Calculated properties

At the r2SCAN level, LaMgIn2 [P4/mmm, #123] shows a unscreened plasma energy of free electrons of 4.50 eV, a least unscreened plasma energy over polarisations of 4.40 eV, a lowest plasmon of 11.78 eV, a plasmonic quality −ε1/ε2 at 633 nm of 0.69, a sunlight absorbed by an opaque piece of 35 % and a daylight through a 10 nm film of 24 %.
At the r2SCAN level, V6GaSn [Amm2, #38] shows a states at Fermi level with spin-orbit coupling of 0.72 per eV per atom.